DFT results

compound; space group; case; theory; result
orthorhombic ordered BaTe₀.₂₅Se₀.₅S₀.₂₅(0 0 1); No. 74; Ba₂SeS termination above Ba₂TeSe, from the bulk band edges; r2SCAN+rVV10; electron affinity χ 2.1 eV
alpha-Gd₂NCl₃(1 0 0); -; Cl termination above Gd, from the bulk band edges; DFT-HSE06; ionisation energy 7.5 eV